With r2SCAN+rVV10, we obtain for CaSnCl4 [#12] (biaxially strained by +1.2% in the (100) plane) a lattice constant a of 13.33 Å, a lattice constant b of 4.180 Å, a lattice constant c of 7.351 Å, a density of 2.899 g/cm³, a mean distance to the nearest neighbour of 2.770 Å and a shortest distance from Ca to its first shell of neighbours of 2.745 Å.
Calculations on BaSrMg2In6 [C222] with r2SCAN yield a lattice constant a of 6.738 Å, a lattice constant b of 12.65 Å, a lattice constant c of 6.740 Å, a density of 5.562 g/cm³, a mean distance to the nearest neighbour of 3.049 Å and a shortest distance from Ba to its first shell of neighbours of 3.656 Å.
With r2SCAN, we obtain for Ta2V2Cr7WMo4 [#121] a lattice constant a of 6.041 Å, a lattice constant c of 12.11 Å, a density of 10.49 g/cm³ and a mean distance to the nearest neighbour of 2.596 Å.
With r2SCAN, we obtain for BaMoPO6 [#149] a lattice constant a of 5.009 Å, a lattice constant c of 5.663 Å, a density of 4.861 g/cm³ and a mean distance to the nearest neighbour of 1.855 Å.
With r2SCAN, we obtain for ZrPdAuIn [#216] (biaxially strained by +1% in the (111) plane) a lattice constant a of 6.704 Å, a density of 11.23 g/cm³, a mean distance to the nearest neighbour of 2.863 Å, a shortest distance from Zr to its first shell of neighbours of 2.864 Å, a longest distance from Zr to its first shell of neighbours of 2.916 Å and a strain normal to the (111) plane of -0.824 %.
Calculations on Ti2MnIr2PdAl2 [#115] (biaxially strained by +1.6% in the (001) plane) with r2SCAN yield a lattice constant a of 4.316 Å, a lattice constant c of 6.051 Å, a density of 10.25 g/cm³, a mean distance to the nearest neighbour of 2.612 Å, a shortest distance from Al to its first shell of neighbours of 2.619 Å and a longest distance from Al to its first shell of neighbours of 3.135 Å.
Calculations on KLiTlAs [#160] with r2SCAN yield a lattice constant a of 4.394 Å, a lattice constant c of 20.29 Å, a density of 4.777 g/cm³ and a mean distance to the nearest neighbour of 2.891 Å.
Calculations on GaAlS3 [#36] (biaxially strained by -1.5% in the (010) plane) with HSE06+D3 yield a lattice constant a of 3.537 Å, a lattice constant b of 18.92 Å, a lattice constant c of 5.769 Å, a density of 3.319 g/cm³, a mean distance to the nearest neighbour of 2.259 Å and a shortest distance from Al to its first shell of neighbours of 2.339 Å.